| Crystal | Symmetry | Case | Functional | Remark | Result |
|---|---|---|---|---|---|
| orthorhombic YSc₂O₄ | No. 63 | neutral scandium antisite on the yttrium site (ScY), 42-atom cell, from the pure elements | DFT (PBEsol) | - | E_form 0.25 eV |
| tetragonal TiNbNi₂Si₄ | No. 99 | - | MS-PBEl | - | near-Fermi-level density of states (DOS, window half-width ≈ 0.4 eV) 0.635 states/eV per atom |
| Ta4V2C3 | P3m1 | - | MS-B86bl | - | near-Fermi-level density of states (DOS, window half-width ≈ 0.4 eV) 0.385 states/eV per atom |
| tetragonal UNI | No. 129 | two-dimensional crystal, 1 layer | LDA+U | - | maximum site-projected spin moment 2.001 Bohr magnetons |
| hexagonal HfMnPd₆ | No. 194 | substitutional cobalt on the manganese site (CoMn), 1 in 4 | r2SCAN meta-GGA | - | near-Fermi-level density of states (DOS, window half-width ≈ 0.4 eV) 0.674 states/eV per atom; spin polarization around the Fermi energy -5.51 %; total magnetic moment per cell 15.22 Bohr magnetons; maximum site-projected spin moment 4.301 Bohr magnetons |
| trigonal In₂TeSe | No. 164 | two-dimensional crystal, 2 layers | rMS-RPBEl | - | calculated lowest direct band-gap energy E_dir 1.199 eV |
| LaAsS | Pnma | - | r2SCAN meta-GGA | - | average volume per atom 24.1 Å^3/atom |
| trigonal BaSrPd₂Ga₂ | No. 164 | - | r2SCAN meta-GGA | - | unit cell dimension a 4.383 Å; c-axis lattice parameter 9.324 Å |
| trigonal Ba₃Ru₂NiO₉ | No. 164 | substitutional iridium on the ruthenium site (IrRu), 1 in 4 | HSE06 hybrid DFT | not the ground state; doubtful | total magnetic moment per cell 3 Bohr magnetons; maximum site-projected spin moment 1.916 Bohr magnetons |
| monoclinic Na₈Cu₅O₁₀ | No. 8 | neutral sodium monovacancy (VNa) (site 4 of 5), 46-atom cell, from the pure elements | HSE06 hybrid DFT | doubtful: it includes the strain energy of another functional's geometry | E_form 2.21 eV |
| RhZn15 | P312 | neutral H interstitial, 48-atom cell, Rh-rich | SevenNet-l3i5 (machine-learned potential) | - | E_form 0.82 eV |
| monoclinic Lu₂Zr₂O₇ | No. 12 | - | r2SCAN+D3(BJ)-ATM | - | calculated lowest direct band-gap energy E_dir 4.801 eV |
| tetragonal TiNi₅Si | No. 123 | neutral nickel monovacancy (VNi) (11-fold site), 28-atom cell, from the pure elements | PET-OMat-S (machine-learned potential) | - | E_form 1.76 eV |
| trigonal SrRhO₆I | No. 149 | neutral rhodium self-interstitial (Rhᵢ), 27-atom cell | DD-RSH-CAM | doubtful | calculated max. energy gap near E_F 2.356 eV |
| (100)-oriented tetragonal ZrV₂B₂ surface | No. 139 | 6.8 Å film | HSE06 hybrid DFT | - | work function φ 4.23 eV |
| monoclinic Ta₂AgCuAl₂ | No. 6 | substitutional tungsten on the tantalum site (WTa) (next to 2 Ag, 7 Al, 3 Cu and 4 Ta), 1 in 12 | r2SCAN meta-GGA | doubtful: the average over energy may be far from the value at the Fermi level itself, and can even change the other way | near-Fermi-level density of states (DOS, window half-width ≈ 0.4 eV) 0.517 states/eV per atom |